PBE+D3 run on InAlO3 (10-10) surface (P63/mmc), t_film = 5.6 Å finished: IP = 6.00 eV